Calculated properties

[PBE+D3(BJ)] BiSbGa2Te6 (space group Pm), sheet, 2 layers: mean distance to the closest neighbouring atom = 2.703 angstrom, vertical distance between the top and bottom atoms = 19.18 angstrom, average layer spacing d_avg = 10.90 angstrom